{"formula": "a-Ga-Zn-O (cation ratio Ga:Zn = 5:1)", "case": "O atom (bonded to 3 Ga; 2.60 Å from the defect) at an O vacancy (charge +2; the missing O was bonded to 3 Ga; nearest metals Ga at 1.8 Å, Ga at 1.9 Å, Ga at 2.6 Å, Ga at 3.2 Å and Ga at 3.3 Å)", "xc": "DFT (r2SCAN)", "remark": "not checked against measurements; a learned potential made the glass; includes a lasting rearrangement of the glass; without the cell's charged background, about 0.2 eV higher per unit of positive charge; with the core hole its sign may differ", "O 1s BE shift (initial state only) vs. mean O BE of the defect-free film [eV]": -0.33, "O 1s binding energy shift in the initial-state approximation, relative to the same atom without the defect [eV]": 0.00}
{"formula": "a-In-Zn-O (cation ratio In:Zn = 2:1)", "case": "O atom (bonded to 1 In and 3 Zn; 3.13 Å from the defect) at an O vacancy (charge 0; the missing O was bonded to 1 In and 3 Zn; nearest metals Zn at 1.9 Å, In at 2.2 Å, Zn at 2.3 Å, Zn at 2.3 Å and In at 3.3 Å)", "xc": "DFT (r2SCAN)", "remark": "not checked against measurements; a learned potential made the glass; includes a lasting rearrangement of the glass; with the core hole its sign may differ", "O 1s BE shift (initial state only) vs. mean O BE of the defect-free film [eV]": 0.11, "O 1s binding energy shift in the initial-state approximation, relative to the same atom without the defect [eV]": 0.06}
{"formula": "amorphous In-Ga-Zn-O (In:Ga:Zn = 2:3:1)", "case": "O atom (bonded to 2 In and 1 Ga; 3.04 Å from the defect) at an O vacancy holding two H (charge +2; as one H on metal and a hydroxyl; the missing O was bonded to 1 In and 2 Ga; nearest metals Ga at 1.9 Å, In at 1.9 Å, Ga at 3.1 Å, Ga at 3.2 Å and Ga at 3.6 Å)", "xc": "DFT (r2SCAN)", "remark": "not checked against measurements; a learned potential made the glass; includes a lasting rearrangement of the glass; without the cell's charged background, about 0.2 eV higher per unit of positive charge; with the core hole its sign may differ", "O 1s BE shift (initial state only) vs. mean O BE of the defect-free film [eV]": 0.18, "O 1s binding energy shift in the initial-state approximation, relative to the same atom without the defect [eV]": 0.11}
{"formula": "amorphous In-Ga-Zn-O (In:Ga:Zn = 3:2:1)", "case": "O atom (bonded to 3 In and 1 Zn; 2.90 Å from the defect) at interstitial H (charge +1; as a hydroxyl; nearest metals Ga at 2.5 Å, In at 2.6 Å, In at 2.7 Å, In at 2.8 Å and In at 2.8 Å)", "xc": "DFT (r2SCAN)", "remark": "not checked against measurements; a learned potential made the glass; without the cell's charged background, about 0.2 eV higher per unit of positive charge; with the core hole its sign may differ", "O 1s BE shift (initial state only) vs. mean O BE of the defect-free film [eV]": -0.02, "O 1s binding energy shift in the initial-state approximation, relative to the same atom without the defect [eV]": 0.14}
{"formula": "a-In-Ga-O (cation ratio In:Ga = 1:1)", "case": "O atom (bonded to 1 In and 2 Ga; 2.94 Å from the defect) at an O vacancy holding one H (charge -1; as H on metal; the missing O was bonded to 1 In and 2 Ga; nearest metals Ga at 1.7 Å, In at 2.0 Å, Ga at 3.0 Å, Ga at 3.5 Å and Ga at 3.5 Å)", "xc": "DFT (r2SCAN)", "remark": "not checked against measurements; a learned potential made the glass; it may ionize in a larger cell; metals trap two of the electrons, and in HSE06 such forms are almost never as stable as charge +1; includes a lasting rearrangement of the glass; without the cell's charged background, about 0.2 eV higher per unit of positive charge; with the core hole its sign may differ", "O 1s BE shift (initial state only) vs. mean O BE of the defect-free film [eV]": 0.19, "O 1s binding energy shift in the initial-state approximation, relative to the same atom without the defect [eV]": 0.27}
{"formula": "a-In-Zn-O (cation ratio In:Zn = 1:2)", "case": "O atom (bonded to 2 In and 2 Zn; 3.41 Å from the defect) at an O vacancy with one H 2.4 Å away (charge -1; as H on metal; the missing O was bonded to 2 In and 2 Zn; the metals nearest to the vacant site are In at 1.8 Å, Zn at 2.2 Å, In at 2.4 Å, Zn at 2.4 Å and Zn at 3.5 Å)", "xc": "DFT (r2SCAN)", "remark": "not checked against measurements; a learned potential made the glass; it may ionize in a larger cell; metals trap two of the electrons, and in HSE06 such forms are almost never as stable as charge +1; without the cell's charged background, about 0.2 eV higher per unit of positive charge; with the core hole its sign may differ", "O 1s BE shift (initial state only) vs. mean O BE of the defect-free film [eV]": 0.16, "O 1s binding energy shift in the initial-state approximation, relative to the same atom without the defect [eV]": 0.02}
{"formula": "a-Ga-Zn-O (cation ratio Ga:Zn = 1:1)", "case": "O atom (bonded to 1 Ga and 2 Zn; 3.87 Å from the defect) at an O vacancy holding two H (charge +2; as one H on metal and a hydroxyl; the missing O was bonded to 2 Ga and 1 Zn; nearest metals Ga at 1.8 Å, Zn at 2.2 Å, Ga at 2.9 Å, Zn at 3.1 Å and Ga at 3.2 Å)", "xc": "DFT (r2SCAN)", "remark": "not checked against measurements; a learned potential made the glass; without the cell's charged background, about 0.2 eV higher per unit of positive charge; with the core hole its sign may differ", "O 1s BE shift (initial state only) vs. mean O BE of the defect-free film [eV]": -0.50, "O 1s binding energy shift in the initial-state approximation, relative to the same atom without the defect [eV]": 0.04}
{"formula": "glassy InGaZnO4", "case": "O atom (bonded to 1 In and 3 Ga; 3.14 Å from the defect) at an O vacancy holding one H (charge -1; as H on metal; the missing O was bonded to 2 In, 1 Ga and 1 Zn; nearest metals In at 1.8 Å, Zn at 1.9 Å, Ga at 2.3 Å, In at 2.6 Å and Zn at 3.0 Å)", "xc": "DFT (r2SCAN)", "remark": "not checked against measurements; a learned potential made the glass; it may ionize in a larger cell; metals trap two of the electrons, and in HSE06 such forms are almost never as stable as charge +1; without the cell's charged background, about 0.2 eV higher per unit of positive charge; with the core hole its sign may differ", "O 1s BE shift (initial state only) vs. mean O BE of the defect-free film [eV]": 0.37, "O 1s binding energy shift in the initial-state approximation, relative to the same atom without the defect [eV]": 0.03}
{"formula": "a-In-Ga-O (cation ratio In:Ga = 1:5)", "case": "O atom (bonded to 3 Ga; 3.08 Å from the defect) at an O vacancy with one H 2.2 Å away (charge -1; as H on metal; the missing O was bonded to 3 Ga; the metals nearest to the vacant site are Ga at 1.5 Å, Ga at 1.6 Å, Ga at 2.2 Å, In at 3.2 Å and Ga at 3.4 Å)", "xc": "DFT (r2SCAN)", "remark": "not checked against measurements; a learned potential made the glass; metals trap two of the electrons, and in HSE06 such forms are almost never as stable as charge +1; without the cell's charged background, about 0.2 eV higher per unit of positive charge; with the core hole its sign may differ", "O 1s BE shift (initial state only) vs. mean O BE of the defect-free film [eV]": 0.22, "O 1s binding energy shift in the initial-state approximation, relative to the same atom without the defect [eV]": -0.29}
{"formula": "a-Ga-Zn-O (cation ratio Ga:Zn = 1:5)", "case": "O atom (bonded to 4 Zn; 3.55 Å from the defect) at interstitial H (charge -1; as H on metal; nearest metals Zn at 1.7 Å, Zn at 2.0 Å, Zn at 2.4 Å, Zn at 2.5 Å and Zn at 2.9 Å)", "xc": "DFT (r2SCAN)", "remark": "not checked against measurements; a learned potential made the glass; usually not the lowest form at this charge; without the cell's charged background, about 0.2 eV higher per unit of positive charge; with the core hole its sign may differ", "O 1s BE shift (initial state only) vs. mean O BE of the defect-free film [eV]": -0.45, "O 1s binding energy shift in the initial-state approximation, relative to the same atom without the defect [eV]": -0.01}
{"formula": "amorphous In-Ga-Zn-O (In:Ga:Zn = 5:1:3)", "case": "O atom (bonded to 1 Ga and 2 Zn; 3.92 Å from the defect) at interstitial H (charge -1; as a hydroxyl; nearest metals Zn at 2.6 Å, Zn at 2.6 Å, In at 2.6 Å, In at 2.6 Å and Ga at 2.7 Å)", "xc": "DFT (r2SCAN)", "remark": "not checked against measurements; a learned potential made the glass; metals trap two of the electrons, and in HSE06 such forms are almost never as stable as charge +1; includes a lasting rearrangement of the glass; without the cell's charged background, about 0.2 eV higher per unit of positive charge; with the core hole its sign may differ", "O 1s BE shift (initial state only) vs. mean O BE of the defect-free film [eV]": -0.55, "O 1s binding energy shift in the initial-state approximation, relative to the same atom without the defect [eV]": -0.03}
{"formula": "amorphous In-Ga-Zn-O (In:Ga:Zn = 2:1:3)", "case": "O atom (bonded to 4 Zn; 3.52 Å from the defect) at an O vacancy holding one H (charge +1; as H on metal; the missing O was bonded to 1 In and 2 Zn; nearest metals Zn at 1.8 Å, In at 2.0 Å, Zn at 2.6 Å, Zn at 3.4 Å and Zn at 3.4 Å)", "xc": "DFT (r2SCAN)", "remark": "not checked against measurements; a learned potential made the glass; without the cell's charged background, about 0.2 eV higher per unit of positive charge; with the core hole its sign may differ", "O 1s BE shift (initial state only) vs. mean O BE of the defect-free film [eV]": -0.22, "O 1s binding energy shift in the initial-state approximation, relative to the same atom without the defect [eV]": 0.09}
{"formula": "amorphous In-Ga-Zn-O (In:Ga:Zn = 1:2:1)", "case": "O atom (neighbours Zn at 1.87 Å (which has 4 O), Ga at 1.90 Å (3 O), In at 2.04 Å (5 O); 3.27 Å from the defect) at an O vacancy (charge 0; the missing O was bonded to 2 Ga and 1 Zn; nearest metals Zn at 1.6 Å, Ga at 1.7 Å, Ga at 2.3 Å, Ga at 2.8 Å and Zn at 3.7 Å)", "xc": "DFT (r2SCAN)", "remark": "not checked against measurements; a learned potential made the glass; with the core hole its sign may differ", "O 1s BE shift (initial state only) vs. mean O BE of the defect-free film [eV]": -0.17, "O 1s binding energy shift in the initial-state approximation, relative to the same atom without the defect [eV]": -0.42}
{"formula": "a-In-Ga-O (cation ratio In:Ga = 3:1)", "case": "O atom (bonded to 2 In and 1 Ga; 3.11 Å from the defect) at an O vacancy with one H 2.3 Å away (charge -1; as H on metal; the missing O was bonded to 4 In; the metals nearest to the vacant site are Ga at 1.6 Å, In at 2.2 Å, In at 2.3 Å, In at 2.6 Å and In at 3.7 Å)", "xc": "DFT (r2SCAN)", "remark": "not checked against measurements; a learned potential made the glass; it may ionize in a larger cell; metals trap two of the electrons, and in HSE06 such forms are almost never as stable as charge +1; without the cell's charged background, about 0.2 eV higher per unit of positive charge; with the core hole its sign may differ", "O 1s BE shift (initial state only) vs. mean O BE of the defect-free film [eV]": -0.17, "O 1s binding energy shift in the initial-state approximation, relative to the same atom without the defect [eV]": -0.10}
{"formula": "amorphous In-Ga oxide (In:Ga = 1:2)", "case": "O atom (bonded to 2 In and 2 Ga; to 2 In and 1 Ga without the defect; 3.27 Å from the defect) at interstitial H (charge -1; as H on metal; nearest metals Ga at 1.7 Å, In at 1.9 Å, Ga at 3.0 Å, Ga at 3.3 Å and In at 3.3 Å)", "xc": "DFT (r2SCAN)", "remark": "not checked against measurements; a learned potential made the glass; usually not the lowest form at this charge; without the cell's charged background, about 0.2 eV higher per unit of positive charge; with the core hole its sign may differ", "O 1s BE shift (initial state only) vs. mean O BE of the defect-free film [eV]": -0.12, "O 1s binding energy shift in the initial-state approximation, relative to the same atom without the defect [eV]": -0.39}
{"formula": "a-Ga-Zn-O (cation ratio Ga:Zn = 2:1)", "case": "O atom (bonded to 2 Ga and 1 Zn; 2.38 Å from the defect) at interstitial H (charge -1; as a hydroxyl; nearest metals Ga at 2.4 Å, Ga at 2.6 Å, Ga at 2.8 Å, Ga at 2.9 Å and Ga at 3.1 Å)", "xc": "DFT (r2SCAN)", "remark": "not checked against measurements; a learned potential made the glass; metals trap two of the electrons; without the cell's charged background, about 0.2 eV higher per unit of positive charge; with the core hole its sign may differ", "O 1s BE shift (initial state only) vs. mean O BE of the defect-free film [eV]": -0.24, "O 1s binding energy shift in the initial-state approximation, relative to the same atom without the defect [eV]": 0.03}
{"formula": "a-In-Ga-O (cation ratio In:Ga = 2:1)", "case": "O atom (bonded to 1 In and 1 Ga; to 2 In and 1 Ga without the defect; 1.51 Å from the defect) at interstitial H (charge +1; as a hydroxyl; nearest metals In at 2.3 Å, Ga at 2.4 Å, Ga at 2.7 Å, In at 3.0 Å and In at 3.2 Å)", "xc": "DFT (r2SCAN)", "remark": "not checked against measurements; a learned potential made the glass; without the cell's charged background, about 0.2 eV higher per unit of positive charge; with the core hole its sign may differ", "O 1s BE shift (initial state only) vs. mean O BE of the defect-free film [eV]": -0.21, "O 1s binding energy shift in the initial-state approximation, relative to the same atom without the defect [eV]": 0.05}
{"formula": "a-In-Zn-O (cation ratio In:Zn = 1:5)", "case": "O atom (bonded to 3 Zn; to 4 Zn without the defect; 3.88 Å from the defect) at an O vacancy (charge +2; the missing O was bonded to 4 Zn; nearest metals Zn at 1.7 Å, Zn at 2.4 Å, Zn at 2.7 Å, Zn at 2.9 Å and In at 3.1 Å)", "xc": "DFT (r2SCAN)", "remark": "not checked against measurements; a learned potential made the glass; includes a lasting rearrangement of the glass; without the cell's charged background, about 0.2 eV higher per unit of positive charge; with the core hole its sign may differ", "O 1s BE shift (initial state only) vs. mean O BE of the defect-free film [eV]": -0.33, "O 1s binding energy shift in the initial-state approximation, relative to the same atom without the defect [eV]": 0.08}
{"formula": "amorphous In-Ga-Zn-O (In:Ga:Zn = 5:1:6)", "case": "O atom (bonded to 3 In and 1 Zn; 3.98 Å from the defect) at an O vacancy holding two H (charge 0; as two H on metals; the missing O was bonded to 4 Zn; nearest metals Zn at 1.9 Å, Zn at 1.9 Å, Zn at 1.9 Å, Zn at 2.2 Å and Ga at 3.5 Å)", "xc": "DFT (r2SCAN)", "remark": "not checked against measurements; a learned potential made the glass; with the core hole its sign may differ", "O 1s BE shift (initial state only) vs. mean O BE of the defect-free film [eV]": -0.48, "O 1s binding energy shift in the initial-state approximation, relative to the same atom without the defect [eV]": -0.10}
{"formula": "amorphous In-Ga-Zn-O (In:Ga:Zn = 3:1:1)", "case": "O atom (bonded to 1 In and 2 Ga; to 2 In and 2 Ga without the defect; 3.61 Å from the defect) at an O vacancy (charge +2; the missing O was bonded to 2 In and 2 Zn; nearest metals Zn at 2.2 Å, In at 2.5 Å, Zn at 2.6 Å, In at 2.7 Å and Zn at 3.6 Å)", "xc": "DFT (r2SCAN)", "remark": "not checked against measurements; a learned potential made the glass; without the cell's charged background, about 0.2 eV higher per unit of positive charge; with the core hole its sign may differ", "O 1s BE shift (initial state only) vs. mean O BE of the defect-free film [eV]": 0.59, "O 1s binding energy shift in the initial-state approximation, relative to the same atom without the defect [eV]": 0.03}
{"formula": "amorphous In-Ga-Zn-O (In:Ga:Zn = 1:3:6)", "case": "O atom (bonded to 1 In, 1 Ga and 1 Zn; 3.09 Å from the defect) at interstitial H (charge -1; as a hydroxyl; nearest metals Ga at 2.5 Å, Zn at 2.7 Å, Ga at 2.8 Å, Zn at 2.9 Å and In at 2.9 Å)", "xc": "DFT (r2SCAN)", "remark": "not checked against measurements; a learned potential made the glass; metals trap two of the electrons, and in HSE06 such forms are almost never as stable as charge +1; includes a lasting rearrangement of the glass; without the cell's charged background, about 0.2 eV higher per unit of positive charge; with the core hole its sign may differ", "O 1s BE shift (initial state only) vs. mean O BE of the defect-free film [eV]": -0.55, "O 1s binding energy shift in the initial-state approximation, relative to the same atom without the defect [eV]": -0.19}
{"formula": "amorphous In-Ga-Zn-O (In:Ga:Zn = 1:3:2)", "case": "O atom (bonded to 1 In, 1 Ga and 1 Zn; 3.76 Å from the defect) at an O vacancy (charge +2; the missing O was bonded to 1 In, 2 Ga and 1 Zn; nearest metals In at 2.1 Å, Zn at 2.3 Å, Ga at 2.4 Å, Ga at 2.4 Å and In at 2.8 Å)", "xc": "DFT (r2SCAN)", "remark": "not checked against measurements; a learned potential made the glass; without the cell's charged background, about 0.2 eV higher per unit of positive charge; with the core hole its sign may differ", "O 1s BE shift (initial state only) vs. mean O BE of the defect-free film [eV]": -0.14, "O 1s binding energy shift in the initial-state approximation, relative to the same atom without the defect [eV]": 0.09}
{"formula": "a-In-Zn-O (cation ratio In:Zn = 1:1)", "case": "O atom (bonded to 3 In; 2.49 Å from the defect) at an O vacancy (charge +2; the missing O was bonded to 4 In; nearest metals In at 2.3 Å, In at 2.5 Å, In at 2.7 Å, In at 2.8 Å and Zn at 3.1 Å)", "xc": "DFT (r2SCAN)", "remark": "not checked against measurements; a learned potential made the glass; includes a lasting rearrangement of the glass; without the cell's charged background, about 0.2 eV higher per unit of positive charge; with the core hole its sign may differ", "O 1s BE shift (initial state only) vs. mean O BE of the defect-free film [eV]": 0.04, "O 1s binding energy shift in the initial-state approximation, relative to the same atom without the defect [eV]": -0.16}
{"formula": "a-In-Zn-O (cation ratio In:Zn = 5:1)", "case": "O atom (bonded to 3 In; 2.24 Å from the defect) at an O vacancy (charge +2; the missing O was bonded to 3 In; nearest metals In at 2.5 Å, In at 2.6 Å, In at 2.6 Å, In at 3.4 Å and In at 3.4 Å)", "xc": "DFT (r2SCAN)", "remark": "not checked against measurements; a learned potential made the glass; without the cell's charged background, about 0.2 eV higher per unit of positive charge; with the core hole its sign may differ", "O 1s BE shift (initial state only) vs. mean O BE of the defect-free film [eV]": 0.32, "O 1s binding energy shift in the initial-state approximation, relative to the same atom without the defect [eV]": 0.49}